Computed values

According to DFT-PBE, Te substituting for Br in Cs2IBr (P4/mmm) (1 in 8) has a computed largest spacing between adjacent energy levels near the Fermi level of 2.758 eV and a computed E_gap (HOMO-LUMO) of 0.222 eV.

At the DFT-PBE level, Ge1 O4 Si1(110) (I4₁md, #109) (slab thickness = 8.6 Å) shows a computed direct gap Eg,dir of 3.011 eV.

According to DFT-PBEsol, CrB-type ZrSi(010) (slab thickness = 4.9 Å) has a ⟨dNN⟩ of 2.652 angstrom, a vertical distance between the film's topmost and bottommost nuclei of 2.394 angstrom and a shortest interatomic distance of 2.652 angstrom.

According to DFT-PBEsol, a neutral H interstitial in Li3Ag (Fm-3m) (32-atom cell, Ag-rich) has an E_f of -0.29 eV.

According to PET-MAD-S 1.6 (machine-learned potential), a P_{Ge} center (next to 1 Si and 3 Sn) in Ge3 Si1 Sn2 (P3m1, #156) (1-in-12 replacement) has a substitutional energy of -0.07 eV.

At the DFT-HSE06 level, a (110) film of InP (about 8 Å thick, with As for the outermost P) shows a computed VBM–CBM gap of 1.74 eV.

At the MEAM (force field) level, the (111) surface of Ni (Fm-3m) (10.2 Å film) shows a surface energy per unit area of 1.60 J/m^2. When Ni (Fm-3m) is measured, the mean surface energy is 2.28 J/m².

According to DFT (LDA), the (100) surface of Ti2GeSi3 (C2) (8.4 Å film) has a mean density of states in a window of roughly ±0.2 eV centred on EF of 0.496 states/eV per atom.